Simulation summary

[r2SCAN meta-GGA] Zn2GaO2N (space group Cmc21), (100) surface: surface energy per unit area = 0.9 J m-2